| Crystal | Space group | Case | Functional | Remark | Result |
|---|---|---|---|---|---|
| CaPbSO6 | P312 | - | r2SCAN+rVV10 | - | ΔH_f -1.53 eV/atom |
| GaAlP2 | P-4m2 | at 6 GPa | PBEsol+D3(BJ) | - | volume per atom 19.0 Å³/atom |
| Hf2Ti2GeSi | P4mm | - | MACE-MPA-0 (machine-learned potential) | without LO-TO splitting | highest optical phonon frequency at Γ 312 cm-1 |
| Nb2Ni3Co | R-3m | at 7.5 GPa | r2SCAN meta-GGA | without LO-TO splitting | highest optical phonon frequency at Γ 412 cm-1 |
| ScPt2Ni | Cmmm | - | r2SCAN meta-GGA | - | lattice constant a 5.567 Å; cell length b 5.568 Å; cell length c 3.807 Å; calculated density 13.90 g/cm^3; mean nearest-neighbour (NN) spacing 2.738 Å; Sc–neighbour distance averaged over the 12 closest atoms 2.753 Å |
| AuAg2Sn | P4/mmm | - | DFT (PBEsol) | - | lowest zone-centre optic mode frequency (negative when imaginary) 69.07 cm-1; phonon-induced electrical resistivity parallel to the basal plane at 300 K 8.261 μΩ-cm; e-ph resistivity at 300 K (I ∥ c) 9.132 μΩ-cm; electron-phonon coupling constant λ 0.424; mean free path l_e of conduction electrons at 300 K 11.41 nm |
| La2Co2AlSi | P4mm | - | DFT (PBEsol) | - | ΔH_f -0.53 eV/atom |
| Zr3Ti3Sn2P | P-62m | - | BEEF-vdW | - | ΔH_f -0.71 eV/atom |